First-principles data

ordered Sn0.5Ge0.5O in P4mm, tetragonal by LDA (remark: doubtful: it includes the strain energy of another functional's geometry) => energy of mixing from SnO and GeO in the P4/nmm structure 13.45 meV/atom